Computed values

B2GP-PLYP-D3(BJ)//ωB97X-D3(BJ) gives the gas-phase ion-pair formation e⁻ + RuCpCl(CO) → RuCpCl⁻ + CO⁺ + e⁻ (remark: not checked against measurements; a ground state's spin is unsure) a thermochemical threshold Eth(0 K) of 14.93 eV.
r2SCAN+rVV10 predicts that the etch step (*C)3SiH + H(g) → (*C)2SiH2 + *C• (H• breaking the Si-C back bond, from the Si side) on 4H-SiC(0001) with a monolayer of H (one on each outermost Si atom) (0.98 nm² cell) (remark: on the hexagonally stacked one of this polytype's two terraces) has a Si-H distance at the transition state (a bond that the reaction forms) of 1.54 Å, a silicon–carbon separation in the transition state for the bond that breaks of 2.32 Å and a lower bound on the imaginary frequency of the transition state of 253 cm⁻¹.
r2SCAN on r2SCAN+rVV10 geometries predicts that a C atom (in C7H11HfN; bonded to 3 H and N; one of 2 alike) of the adsorbed product of the step O-H* + O-Hf(C5H5)(NMe2)2* → (O)2Hf(C5H5)(NMe2)* + HNMe2 (earlier: HfCp(NMe2)3 binds at O-H and loses NMe2 as HNMe2) on amorphous SiO2 with 4.1 OH per nm² (coverage 0.69 per nm²) (remark: one small patch, and a learned potential made the glass; the surface is metastable, as it has a lower form; the product may have lower forms) has a Bader effective charge of carbon in the ground state of 0.31 e, a net Bader charge of the core-ionized carbon atom, core-hole charge included of -0.78 e, a ΔN_Bader of the adsorbate (core-hole state minus ground state, overestimates charge transfer) of 0.12 and a spread of initial-state C 1s binding-energy shifts over like sites (maximum minus minimum) of 0.24 eV.
ωB97M(2)//PBE0-D3(BJ) predicts that gaseous FeF (remark: a ground state's spin is unsure) has an energy of the broken-symmetry quartet relative to the sextet of 22.8 kJ/mol.
ωB97X-D3(BJ) predicts that gaseous Al(OOSi(OSiH3)3)(CH3)2 has a permanent dipole moment of 3.21 D.
r2SCAN gives a free-standing 0.55 nm diameter [110] nanowire of CoSi (P213) (14 atoms per repeat, as Co7Si7, 300 K, current along the wire) (remark: not checked against measurements; partly reconstructed from the ideal cut; magnetic here, unlike the bulk, perhaps spuriously) a ballistic conductance at E − EF = -0.2 eV of 1.59 G₀, a ballistic conductance at E − EF = -0.1 eV of 0.637 G₀, a ballistic conductance at E − EF = +0.1 eV of 0.775 G₀ and a ballistic conductance at E − EF = +0.2 eV of 1.59 G₀.
rev-vdW-DF2//r2SCAN+rVV10 gives MoO2Cl2 adsorbed on Si(100)-(2×1), with one F on each dimer atom (coverage 0.85 per nm², intact) (remark: not checked against measurements; a bond of the surface opens) an electronic adsorption energy ΔE_ads, exothermic negative of -0.63 eV.
rev-vdW-DF2 gives lone silver adatom on suspended monolayer 1H-TaS2 with a tantalum monovacancy (where it lands) an atoms-in-molecules (AIM) charge on Ag of 0.32 e, a local magnetic moment on the Ag atom from Hirshfeld partitioning of 0.00 Bohr magnetons, a total magnetisation of 0 Bohr magnetons, a shortest Ag–S interatomic distance of 2.32 Å and a shortest Ag–Ta interatomic distance of 3.31 Å.
ωB97X-D3(BJ) gives gaseous FeH2(CO)4 (name: tetracarbonyldihydridoiron) a Hirshfeld charge q(Fe) of -0.08 e, a charge on each hydrogen atom by Hirshfeld partitioning of -0.03 e, a lowest net charge of one carbonyl ligand from Hirshfeld population analysis of 0.03 e and a Hirshfeld charge of the most positive CO ligand of 0.04 e.
r2SCAN + a Boltzmann size-effect model gives HfRh3 (Pm-3m) ((110) top surface, current in that plane and perpendicular to [001], single crystal with fully diffuse surfaces) (remark: not checked against measurements; its bulk resistivity comes from a calculation that missed its lab check) a 295 K resistivity of a square nanowire, 5 nm × 5 nm cross-section of 26.9 micro-ohm cm, a 295 K resistivity of a square nanowire, 10 nm × 10 nm cross-section of 18.9 micro-ohm cm and a 295 K resistivity of a square nanowire, 20 nm × 20 nm cross-section of 14.9 micro-ohm cm.
vdW-DF2 predicts that Zr(NMe2)4 adsorbed on bare CoSi2(111), ending in a Si-Co-Si trilayer (coverage 0.91 per nm², intact) has a d_min(N_ads-Si_surf) of 1.91 Å.
LDA predicts that Ruddlesden-Popper-type Ca3Zr2O7 ((001) film at +2% biaxial strain, space group Cmc21) (remark: not checked against measurements) has a strain energy relative to the unstrained cell of 140.2 meV per formula unit and a mean in-plane stress σ∥ (tension positive) of 5.4 GPa.
B2GP-PLYP-D3(BJ)//ωB97X-D3(BJ) predicts that OH⁻ formation from gaseous SiH(OH) by electron-induced ion-pair dissociation, leaving SiH⁺ (remark: not checked against measurements) has a thermochemical threshold Eth(0 K) of 11.20 eV.
HSE06-D3(BJ)//r2SCAN+rVV10 gives aniline adsorbed on amorphous Si2N2O slab bearing NH2 (1.7 nm⁻²), OH (3.4 nm⁻²) and NH (3.4 nm⁻²) (1.18 nm² cell) (remark: not checked against measurements; one patch of a glass that a learned potential made; the slab has a lower form) an adsorption energy for molecular (undissociated) adsorption, negative if favorable of -0.91 eV.
RPBE//r2SCAN+rVV10 predicts that the reaction Zr* + 4 F* + 2 H(Me2amd)(g) → Zr vacancy + ZrF2(Me2amd)2(g) + 2 HF(g) (Me2amd = N,N'-dimethylacetamidinate) at a top Zr atom (originally bonded to 6 F) on β-ZrF4(100) slab (1.54 nm² cell) (remark: r2SCAN+rVV10 missed its lab check on which materials etch) has an overall ΔE per removed atom of 2.06 eV.
HISS predicts that an In dangling bond (backed by two P and one O) with added H near the interface of Al2O3 on In-terminated InP(001) (0.4 Å into the InP from interface 1, the upper cation-terminated (001) face of InP against Al2O3) (remark: one site in one model; includes a wider rearrangement of the stack; a lower structure may be missing; not checked against measurements) has a H binding energy Eb (free-atom reference, EF at the InP VBM, positive = bound) of 1.36 eV and an Eb vs. free H atom (EF = Ev + Eg/2 in InP, > 0 if bound) of 2.21 eV.
r2SCAN+rVV10 gives ZB AlN containing 8.33% erbium (cation basis) (stress-free, one quasi-random Al44Er4N48 cell) a cell volume per cation of 21.79 Å3.
LC-ωPBE-D3(BJ)/SMD//B3LYP-D4 gives the Si(NH2)3-NHSiH3 + HF reaction in water (Si–N bond breaking, silicon nitride cluster model) (3 further explicit waters, etchant at 1 mol/L, associative path) (remark: this method missed its lab check; probably overstates the barrier, as another protonated group would leave first; ωB97M-V's Si-N barriers are far below those from measured etch rates) an activation free energy at 25 °C (largest rise from the reactants or any earlier minimum) of 57.9 kJ mol⁻¹ and a lg(k/s⁻¹) per bond from Eyring theory at 25 °C and c(etchant) = 1 mol/L of 2.6.
RPBE on rescaled rev-vdW-DF2 geometries gives Zn in place of one Si atom in the top plane of the Ni/Si-terminated NiSi(111) surface (axes b < a < c) (remark: the same calculation in rev-vdW-DF2 missed its lab check on pure metals) a substitution energy of Zn for Si relative to bulk Zn and bulk Si of 0.13 eV and an energy change on moving the impurity to this site from an equivalent site 4.9 Å below the surface of -0.50 eV.
r2SCAN+rVV10 predicts that a Ga DB (As_2O back-bonded) near Al2O3/In0.5Ga0.5As(001) with cation termination (0.5 Å into the In0.5Ga0.5As from interface 2, the lower cation-terminated (001) face of In0.5Ga0.5As against Al2O3, total charge 0, reaction: Ga-H + H2O → Ga-OH + H2) (remark: one path at one site in one model; an end point may not be fully relaxed; more than one step, with one saddle converged; not checked against measurements) has a TS energy vs. isolated neutral passivated site + H2O(g) of 0.01 eV.
r2SCAN+rVV10 gives an unsupported 8-cation-layer (011) slab cleaved from ferroelectric o-HfO2 (Pca21) (polar axis c, with 1 × (O replaced by 2 F) on each face per 37 Å² cell) (remark: not checked against measurements; it may have no barrier to the lower form; only metastable) a separation of cation layers 1 and 2 (layer 1 at the face with positive polarization charge) of 1.468 Å, a separation of cation layers 2 and 3 (layer 1 at the face with positive polarization charge) of 1.964 Å, a separation of cation layers 3 and 4 (layer 1 at the face with positive polarization charge) of 1.703 Å, a separation of cation layers 4 and 5 (layer 1 at the face with positive polarization charge) of 1.887 Å, a separation of cation layers 5 and 6 (layer 1 at the face with positive polarization charge) of 1.695 Å and a separation of cation layers 6 and 7 (layer 1 at the face with positive polarization charge) of 2.106 Å.
ωB97M-V/SMD//B3LYP-D4 gives the first intermediate in the aqueous cleavage of the Si-Si bond of Si(AsH2)(SiH3)(OH)-SiH3 (a cluster model of silicon with arsenic) by HF2⁻ (3 further explicit waters, etchant at 1 mol/L, associative path; at this point: adduct) a bond order (Wiberg) of the Si–Si linkage to the departing fragment of 0.93, a net atomic charge of the silicon centre from intrinsic atomic orbitals of 0.88 e, an IAO-derived partial atomic charge on the Si being displaced of 0.34 e and a Wiberg bond index of the newly formed Si–F bond of 0.39.
r2SCAN+rVV10 on r2SCAN geometries predicts that one impact of a neutral 6.8 eV Xe atom on bare Pt(111) (incident at 45° from the normal, on a line that passes 0.92 Å from Pt at the top and 1.05 Å from Pt at the top, slab at 0 K, at the moment of the greatest force on the projectile) (remark: not checked against measurements; one trajectory, not a mean) has a potential energy V (zero for the slab at rest with the projectile far away) of 2.98 eV.
HISS gives O interstitial in amorphous In-Zn-O (In:Zn = 2:1) (at a site where it rests at charge 0 as a peroxide ion, with O bonded to Zn at 2.02 Å, In at 2.31 Å, and O bonded to In at 2.12 Å, Zn at 2.15 Å, Zn at 2.16 Å, Fermi level at the conduction band minimum, against ½O2) (remark: a learned potential made the glass; not checked against measurements, and a related check on crystals missed; a single hole may be bound too weakly; one site in one model; a lower form of another sort isn't counted) a formation energy in charge state -1 of 0.48 eV.